| crystal | system | theory | remark | free-to-bound emission linewidth at 0 K (hole capture in charge state +2) [eV] |
|---|---|---|---|---|
| baddeleyite-type hafnium dioxide | complex of a vacancy on the oxygen sublattice and a niobium substitutional on hafnium, O sublattice position coordinated by 3 Hf atoms, mean separation 2.08 Å, total spin magnetization 0 μB (charge state +3), 1 μB (charge state +2) | HSE06 | the pair isn't bound at some charges; the host also self-traps holes; such values missed their lab check | 0.53 |